At the transition-state theory on r2SCAN+rVV10 level, the reaction Si-C + HBr → Si-Br + H-C of one molecule with one Si-C bond in hydrogenated amorphous silicon carbide (SiC:H) with 42% H (modelled as Si40C44H60) (at one 1.88 Å bond picked as typical, with the attacked Si bonded to 3 C and 1 Si, and the leaving C to 2 H and 2 Si at angles of 101°, 113° and 116° to the bond) (remark: not checked against measurements; the glass is a bond-switching model; other bonds change too; a higher saddle may lie on the way; no tunnelling or back reaction) shows a lg A at 900 °C (prefactor A in s⁻¹, incl. ZPVE contribution) of 13.5.